First-principles data

[DFT (r2SCAN)] Ti4N3 (I4_132, No. 214): calculated density = 5.14 g/cm³, E_hull (compound itself excluded from the hull) = 24 meV atom⁻¹, crystal binding energy relative to isolated atoms = 6.47 eV per atom, DOS at EF = 0.65 per eV per atom
[r²SCAN+U+rVV10] Ni4Re2O11 (P321, No. 150): calculated density = 5.98 g/cm³, E_hull (compound itself excluded from the hull) = 108 meV atom⁻¹
[r²SCAN+rVV10] HfSn2O6 (Pbcn, No. 60): calculated density = 7.92 g/cm³, crystal binding energy relative to isolated atoms = 5.98 eV per atom
[r²SCAN+rVV10] Rb5Ag42 (P-3, No. 147): calculated density = 7.17 g/cm³, E_hull (compound itself excluded from the hull) = 23 meV atom⁻¹, crystal binding energy relative to isolated atoms = 2.90 eV per atom, DOS at EF = 0.27 per eV per atom